Simulation summary

Task: estimate the HSE06 ΔSCF result for a Ge atom (bonded to 3 O at 1.75 to 1.77 Å and 1 Ge at 2.51 Å; 1.4 Å from the defect's centre; 2.9 Å into the amorphous GeO2 from the interface) at an O vacancy (charge 0; 1.5 Å into the amorphous GeO2 from the interface) in a stack of Ge(001) with an overlayer of GeO₂ (remark: atoms' shifts narrowly missed their lab check; one small model of the interface; includes this model's interface dipole).
Answer: core-level Ge 2p binding-energy shift (relative to the mean line inside the Ge without the defect) 1.40 eV